ScNb2Mn3 (P4/mmm) (at 8 gigapascals) was studied in r2SCAN-L (remark: doubtful: the cells may be in different spin or electronic states, so their differences needn't come from the stated change), where its net magnetic moment equals 0.20 μB/atom.

Within r2SCAN meta-GGA, ScAlN2 (P2/m) is found to have a lowest optical phonon at the zone centre (negative if imaginary) of 169.3 cm⁻¹.

Within PET-MAD-S 1.6 (machine-learned potential), Sc4Al2CN (P-3m1) is found to have a volume of 16.8 Å³/atom.

Within DFT-LDA, ZnPbPAs (R3m) is found to have a formation energy of -0.01 eV/atom.

Zn2InGa (P4/mmm) was studied in DFT (PBEsol), where its bulk modulus equals 60 GPa.

CaZnSn (P4/nmm) was studied in PET-OMAD-S (machine-learned potential), where its bulk modulus equals 47 GPa.

B2 ScPt (Pm-3m) was studied in optB88-vdW, where its density of states within about 0.2 eV of the Fermi level equals 0.636 states/eV per atom, its mean Fermi velocity equals 6.787 10⁵ m/s, its shear modulus (Hill average) equals 43.28 GPa, its Young's modulus (Hill average) equals 118.0 GPa, its elastic constant C11 equals 183.2 GPa and its elastic constant C12 equals 123.3 GPa.

LaTaN2O (Ima2) was studied in DSH+SOC, where its theoretical band gap equals 2.02 eV. Experiment gives LaTaN2O (phase not stated) an optical gap of 2.0 eV (powder, diffuse reflectance onset).

ZrCu2Ga (Fm-3m) was studied in PET-OMat-S (machine-learned potential), where its lowest optical phonon at the zone centre (negative if imaginary) equals 136.5 cm⁻¹.

MoCuAl (P4/nmm) was studied in r2SCAN meta-GGA, where its phonon-limited resistivity at 300 K equals 22.5 μΩ cm.

Nb2WMo9 (Immm) was studied in r2SCAN-L, where its density of states within about 0.4 eV of the Fermi level equals 0.566 states/eV per atom.

K2RuO2F (P-3m1) was studied in r2SCAN meta-GGA, where its formation energy equals -1.74 eV/atom.